Simulation summary

Compound, Space group, Case, Functional, Remark, Result
BiSbN2F2, -, "nanosheet, with the lattice vectors of BiAsN2F2", DFT-PBEsol, doubtful, avg. NN distance r_NN 1.979 Å; average distance from the Sb site to its 4 nearest neighbors 1.926 Å
CuF2, -, nanosheet, DFT-PBEsol, -, valence band maximum below the vacuum level 7.51 eV
monoclinic ordered TaSe1.25S0.75, "Cm, no. 8", -, r2SCAN+D3(BJ), -, average distance from the Ta site to its 6 nearest neighbors 2.547 Å
hexagonal ordered Si0.5Ge0.5, "P6_3/mmc, no. 194", -, RPBE, -, E_form 0.39 eV atom⁻¹